Calculated properties

[r2SCAN+D3(BJ)-ATM] VSe2 [R-3m]: calculated band gap = 0.00 eV
[GGA-PBEsol] CaPdGa₂Ge [I4mm]: lowest optical phonon at the zone centre (negative if imaginary) = 94.24 cm⁻¹
[r2SCAN meta-GGA] MgY2HfO6 [R-3]: density = 6.321 g/cm³, mean distance to the nearest neighbour = 2.106 Å, lattice constant a = 5.605 Å, lattice constant c = 13.81 Å, mean distance from the Y site to its 3 nearest neighbours = 2.214 Å
[HSE06 hybrid DFT] NaCuHgGeSSe₃ [P1], fixed NaCuHgSnSSe₃ cell: calculated band gap = 0.87 eV
[r2SCAN meta-GGA] Zr₅Mo [C2/m], (001) biaxial strain, ε = -1.2%: longest distance from Zr to its first shell of neighbours = 3.717 Å, strain normal to the (001) plane = 1.142 %
[r2SCAN meta-GGA] Sr2Sc2O5 [C2/m] (remark: without LO-TO splitting): highest zone-center phonon = 610 cm⁻¹
[r2SCAN meta-GGA] Ni₂BiPO₇ [Cm], fixed Ni₂VPO₇ cell: largest spin moment on one atom = 1.676 μB
[GGA-PBEsol] Rb₂SrCd₂O₄ [C2/m]: electron effective mass = 0.39 electron masses